r2SCAN run on MoPt₂ (Immm) finished: formation energy = -0.4 eV per atom
SCAN run on Ti8CoIr (P4/m), 1 + 1 superlattice (remark: doubtful: it includes the strain energy of another functional's geometry) finished: formation energy = -0.3 eV per atom